DFT results

ZnCuSn6O8 (I4mm)
functional: MACE-MPA-0 (machine-learned potential)
remark: doubtful: it includes the strain energy of another functional's geometry
energy of mixing from CuSn3O4 and ZnSn3O4 in the P4mm structure: 2.143 meV/atom